Simulation summary

PbSe (Fm3̄m), using the SnSe cell parameters; DFT-r2SCAN; Poisson's ratio (Hill average) 0.295; longitudinal speed of sound in a polycrystal 3.680 km/s; transverse speed of sound in a polycrystal 1.985 km/s; elastic Debye temperature 219.3 K; vs expt.: unstrained PbSe (Fm-3m): Poisson's ratio 0.28, transverse speed of sound 1750 m/s (300 K, ultrasonic pulse-echo), Debye temperature 156 K (0 K); unstrained PbSe (NaCl type, Fm-3m): longitudinal speed of sound 3.22 km/s